DFT results

HfZrO4 (Cmmm), W_i, Δμi = 0 for all elements, relative to the elemental phases | r²SCAN with HSE06 band edges (remark: a lower state may be missing; an unsure finite-size correction; not checked against measurements) | defect formation enthalpy with the Fermi energy at midgap: 2.57 eV | energetically most favorable charge state, Fermi level halfway between VBM and CBM: 4 e
Si(100)-(2×1), with one OH and one H on each dimer, and every OH on the same side of the row, reaction Mo(CO)6 → Mo(CO)5* + CO, 1.18 nm² cell | HSE06-D3(BJ)//r²SCAN+rVV10 (remark: not checked against measurements) | ΔE_rxn (separated reactants → adsorbed products): 0.30 eV | reaction energy from the separated reactants to the separated products: 0.49 eV | by-product desorption energy: 0.19 eV
amorphous InGaZnO4 generated with a cooling rate of 270 K/ps, Ga atom (bonded to 4 O; 3.03 Å from the defect) at an O vacancy holding one H (charge -1; as H on metal; the missing O was bonded to 2 In and 2 Zn; nearest metals Zn at 1.7 Å, Zn at 1.9 Å, In at 2.7 Å, In at 2.7 Å and Ga at 3.2 Å) | HSE06 on r²SCAN geometries (remark: such values missed their lab check; a learned potential made the glass; metals trap two of the electrons, and in HSE06 such forms are almost never as stable as charge +1; includes a lasting rearrangement of the glass) | ⁷¹Ga QCC (C_Q): 15.0 MHz
electron-impact fragmentation of CH2FO gas into the cation HCHO⁺ and the atomic anion F⁻, parent molecule: fluoromethoxy radical | r²SCAN-D4//ωB97X-D3(BJ) (remark: not checked against measurements) | 0 K thermochemical threshold energy: 9.45 eV
Cu (111), bare, reaction MeSO3H → O3SMe* + H* (by O-H scission; MeSO3H = methanesulfonic acid), 0.88 nm² of surface per supercell | r²SCAN+rVV10 (remark: not checked against measurements) | reaction energy to the adsorbed products relative to the separated reactants (annealed surface): -1.72 eV
Ta (Im-3m), free-standing 0.49 nm diameter [111] nanowire, 3 atoms per repeat, 300 K, current along the wire | PBEsol on rescaled r²SCAN geometries (remark: not checked against measurements; functionals differ widely on its moments) | Sharvin conductance: 3.25 G₀ | ballistic conductance per unit cross-sectional area: 1.35 ×10¹⁵ S/m² | area-normalized ballistic conductance relative to bulk: 0.749 | electrical conductivity normalized to the bulk value for the same constant relaxation time: 0.713 | G↑/(G↑ + G↓) in the ballistic limit (↑ = majority spin): 53 %
monoclinic HfO2 (P21/c), interstitial Li, charge +1, no free-carrier scattering, 1e20 defects/cm³, 300 K, relaxation-time approximation | r²SCAN + T-matrix and Boltzmann transport (remark: this method missed its lab check on dopants that give free carriers; the defect's scattering is probably a little low; the host's anharmonic force constants fit less well than usual) | frequency up to which the spectral thermal conductivity integrates to 50% of κ_lat: 2.2 THz | mean free path below which phonons carry 50% of the heat: 42 nm
In2O3 with an amorphous structure, In atom (bonded to 6 O; 3.53 Å from the defect) at interstitial H (charge +1; as a hydroxyl; nearest metals In at 2.6 Å, In at 2.6 Å, In at 2.8 Å, In at 2.8 Å and In at 3.5 Å) | HSE06 on r²SCAN geometries (remark: such values missed their lab check, which had only other elements; a learned potential made the glass) | indium-115 quadrupolar coupling C_Q: 154 MHz
a-SiCN:H (39 at.% H, Si36N22C28H54), reaction Si-N + HBr → Si-Br + H-N of one molecule with one Si-N bond, at one 1.76 Å bond picked for a low transition state, with the attacked Si bonded to 1 H, 1 N and 2 C, and the leaving N to 3 Si at angles of 112° and 128° to the bond, with the molecule beside it, before it reacts | r²SCAN+rVV10 (remark: the glass is a bond-switching model; the molecule is no longer intact at the start) | leaving-group distance d(Si–N_lg) at the attacked Si: 1.87 Å | r(Si_attacked–Br_molecule): 3.78 Å | distance between the Br of the molecule and the transferred H: 2.19 Å | separation between the departing nitrogen and the hydrogen being transferred: 1.07 Å
AlCl3 adsorption on the bare tetragonal-phase SrTiO3(001) slab, SrO termination, molecular adsorption, coverage 0.83 nm⁻² | r²SCAN+rVV10 (remark: the real surface's reconstruction is left out) | shortest adsorbate–surface Cl–Sr distance: 3.05 Å | shortest adsorbate–surface Al–O distance: 1.71 Å | largest Δd(Al-Cl) on adsorption: 0.105 Å
SiHN(CH3)2(a) → SiN(CH3)2(a) + H(a) on the Si-terminated (110) face of Mo5Si3 | RPBE//rev-vdW-DF2 | activation barrier relative to the adsorbed reactant: 0.48 eV
amorphous mixed oxide of indium, gallium and zinc in the atomic proportions 3:1:1, Ga atom (neighbours O at 1.86, 1.93, 1.96 and 2.04 Å; nearest metal Zn at 2.90 Å; 1.7 Å from the defect) at an O vacancy (charge +1; the missing O was bonded to 3 In and 1 Ga; nearest metals Ga at 1.7 Å, In at 2.2 Å, In at 2.5 Å, In at 2.9 Å and In at 3.4 Å) | HSE06 on r²SCAN geometries (remark: not checked against measurements; a learned potential made the glass; this method's Ga and In couplings were 30 to 70% too small in two measured radicals; the isotropic part lacks core polarization; this form is never the stable one in HSE06) | isotropic average Tr(A)/3 of the ⁶⁹Ga hyperfine tensor: 760 MHz | principal hyperfine parameter Aii(⁶⁹Ga), smallest by absolute value: 720 MHz | ⁶⁹Ga hyperfine coupling Ayy (intermediate-magnitude principal value): 721 MHz | ⁶⁹Ga hyperfine principal value (largest in magnitude): 838 MHz